Calculated properties

formula & method & remark & result \\
\hline
BiTeBr on phosphorene & r²SCAN+rVV10 & unreliable, as it has next to no gap & areal binding energy 12.8 meV/Å^2; vertical distance between the layers 3.43 Å; interface dipole potential step -0.00269 eV \\
rhombohedral Al$_{2}$O$_{3}$(11$\bar{2}$3)/Ge$_{2}$ON$_{2}$(110), coincidence cell 2 & r²SCAN+rVV10 with HSE06 band edges & - & hole barrier from Al$_{2}$O$_{3}$ into Ge$_{2}$ON$_{2}$ -0.831 eV; electron barrier from Ge$_{2}$ON$_{2}$ into Al$_{2}$O$_{3}$ 2.91 eV \\